CoFe (Pm-3m), +3% uniaxial strain along [111], other dimensions held by PBEsol (remark: doubtful) -> mean carrier speed at the Fermi energy 3.356 10⁵ m/s